With rev-vdW-DF2//r²SCAN+rVV10, we obtain for the reaction O-GaEt2* + H2O + H2O → O-GaEt(OH)* + C2H6 + H2O (co-reactant's ligand exchange; following O-H* + GaEt3 → O-GaEt2* + C2H6; the grafted Ga is bonded to one O and one OH of the surface) on hydroxylated α-cristobalite SiO2(101) with 4.9 single silanols per nm² (1.63 nm² cell) (remark: not checked against measurements) a ΔE_coads, both molecules before reaction, negative means bound of -1.36 eV, a reaction energy from separated reactants to separated products of -0.66 eV, an overall reaction energy at the best site found, separated reactants to separated products of -1.10 eV, an energy of the adsorbed products relative to the separated reactants, before desorption of -1.04 eV and a desorption energy E_des of both volatile products of 0.37 eV.